First-principles data

HSE06 run on diamond-cubic germanium (Fd-3m, no. 227), Nb_Ge defect, +1 charge state, Nb relaxes to an interstitial-like position next to the vacated site (remark: rough, as its electronic state depends on the k-points; the force constants are rough) finished: stretching constant k(Nb–Ge) for the nearest Ge among atoms neighboring Nb or its starting site = 8.2 eV/Å², k_stretch(Nb–Ge) for the 2nd–3rd nearest Ge neighbouring Nb or its starting site = 5.5 eV/Å², Nb–Ge stretching force constant for the 4th to 6th nearest Ge among the neighbors of Nb and of its initial site = 5.4 eV/Å², Nb–Ge stretching force constant for the 7th to 8th nearest Ge among the neighbors of Nb and of its initial site = 1.6 eV/Å², longitudinal spring constant between niobium and its 9th nearest germanium atom among the neighbors of its relaxed and initial positions = 1.4 eV/Å², longitudinal spring constant between niobium and its 10th nearest germanium atom among the neighbors of its relaxed and initial positions = 0.3 eV/Å²